Simulation summary

r2SCAN+SOC run on D019 InTi3 finished: density of states within about 0.4 eV of the Fermi level = 1.128 states/eV per atom
r2SCAN+D3(BJ) run on AsMgPSn (space group I2_12_12_1), Ca-on-Mg substitution (Ca_Mg), 1-in-10 replacement finished: substitution energy = -0.4 eV
TASK run on BiISe (space group P2_1/m) finished: hole mass (harmonic mean over directions) = 1.647 m_e
r2SCAN run on AsFrH (space group C2/m), neutral H vacancy (V_H), 36-atom supercell, referenced to the pure elements finished: formation energy = 0.5 eV